Computed values

Crystal; Case; Theory; Remark; Maximum energy along the proposed reaction path, relative to the gas-phase reactant [eV]
the reaction Al(CH3CH(CH2)CH3)3* → Al(CH3CH(CH2)CH3)2* + CH3CH(CH2)CH3* on Al/Ni-terminated NiAl(110) precovered with 21.9 Ni per nm²; 1.64 nm² cell; r²SCAN+rVV10//rev-vdW-DF2; "the same calculation in rev-vdW-DF2 missed its lab check on clean surfaces' barriers; may include the slab's own magnetism; the program warned about an electronic state; no saddle, as the path falls straight to the products; a reactant or product has no intact minimum"; -2.97
surface reaction BBr3_ads → BBr2_ads + Br_ads on single-crystal Mo(321); -; optB88-vdW//rev-vdW-DF2; "the same calculation in rev-vdW-DF2 missed its lab check; no saddle, as the path falls straight to the products; a reactant or product has no intact minimum; further bonds break past the saddle"; -2.94
dissociation of adsorbed O2 into 2 O adatoms on Ru(0001) at an acetylacetonate coverage of 1.9 nm⁻²; 1.59 nm² cell, acac: acetylacetonate; optB88-vdW//rev-vdW-DF2; "the same calculation in rev-vdW-DF2 missed its lab check on clean surfaces' barriers; any barrier to entering the layer is left out; no saddle, as the path falls straight to the products"; -2.40
the reaction RhCp(CO)2* → Rh(CO)2* + (Cp)* on Rh(211); -; r²SCAN+rVV10//rev-vdW-DF2; "the same calculation in rev-vdW-DF2 missed its lab check; it probably has a faster way to split; no saddle was found on the path; the slab's lower magnetic state isn't used"; -5.01
elementary step Co(CO)3(NO)* + * → Co(CO)2(NO)* + CO* on Co(0001); -; optB88-vdW//rev-vdW-DF2; "the same calculation in rev-vdW-DF2 missed its lab check; it probably has a faster way to split; no saddle, as the path falls straight to the products"; -2.53